Simulation summary

sodium tantalate (001) covered by chromium(110) by r2SCAN+rVV10 → spacing 1.28 Å
corundum-structured alumina(011̄2) covered by molybdenum(110) by r2SCAN+rVV10 → spacing 2.04 Å
Hf(0001) on HfO2(001) (tetragonal zirconia structure) by r2SCAN+rVV10 → spacing 1.45 Å
SrO-terminated strontium titanate (001) covered by niobium(110) by r2SCAN+rVV10 → spacing 2.37 Å
Hf-terminated strontium hafnate (101) covered by titanium(0001) by r2SCAN+rVV10 → spacing 1.32 Å
lithium oxide (111) covered by hafnium(0001) by r2SCAN+rVV10 → spacing 2.57 Å
corundum-structured alumina(0001) covered by tungsten(110) by r2SCAN+rVV10 → spacing 2.25 Å
rutile-structured germanium dioxide (110) covered by copper(001) by r2SCAN+rVV10 → spacing 1.67 Å
Sb(0001) on ZnO(10−10) (wurtzite structure) by r2SCAN+rVV10 → spacing 2.34 Å
Ru(0001) on CuAlO2(01−12) (delafossite structure) by r2SCAN+rVV10 → spacing 2.07 Å
TiN(001) on In2O3(0001) (corundum structure) by r2SCAN+rVV10 → spacing 2.14 Å
yttrium fluoride (001) covered by scandium(0001) by r2SCAN+rVV10 → spacing 1.67 Å
magnesium orthosilicate (100) covered by molybdenum(110) by r2SCAN+rVV10 → spacing 2.33 Å
Rh(001) on CaSnO3(001) (orthorhombic perovskite structure) by r2SCAN+rVV10 → spacing 1.89 Å
beryllium oxide (112̄0) covered by nickel(111) by r2SCAN+rVV10 → spacing 2.08 Å
tetragonal zirconia-structured zirconia(101) covered by titanium aluminide (101) by r2SCAN+rVV10 → spacing 1.20 Å
Zr-terminated calcium zirconate (010) covered by iridium(111) by r2SCAN+rVV10 → spacing 2.11 Å
lithium tantalate (101̄0) covered by molybdenum(110) by r2SCAN+rVV10 → spacing 1.55 Å
yttrium orthosilicate (1̄11) covered by platinum(001) by r2SCAN+rVV10 → spacing 1.79 Å
magnesium aluminate (001) covered by nickel(001) by r2SCAN+rVV10 → spacing 2.15 Å
calcium zirconate (001) covered by platinum(001) by r2SCAN+rVV10 → spacing 1.94 Å
magnesium tungstate (010) covered by platinum(111) by r2SCAN+rVV10 → spacing 2.32 Å
tin dioxide (110) covered by iron(110) by r2SCAN+rVV10 → spacing 1.47 Å
Pt(001) on Al-ended LiAlO2(101) (γ-LiAlO2 structure) by r2SCAN+rVV10 → spacing 1.75 Å
W(110) on YAlO3(001) (orthorhombic perovskite structure) by r2SCAN+rVV10 → spacing 1.80 Å
hafnium silicate (100) covered by cobalt(0001) by r2SCAN+rVV10 → spacing 1.84 Å
niobium pentoxide (100) covered by tungsten(110) by r2SCAN+rVV10 → spacing 1.45 Å
calcium fluoride (110) covered by iridium(111) by r2SCAN+rVV10 → spacing 2.27 Å
calcium stannate (001) covered by iridium(001) by r2SCAN+rVV10 → spacing 1.42 Å
beryllium oxide (101̄0) covered by molybdenum(110) by r2SCAN+rVV10 → spacing 2.29 Å
Ce(001) on ThO2(111) (fluorite structure) by r2SCAN+rVV10 → spacing 2.30 Å
Zr-terminated strontium zirconate (010) covered by titanium nitride (001) by r2SCAN+rVV10 → spacing 2.11 Å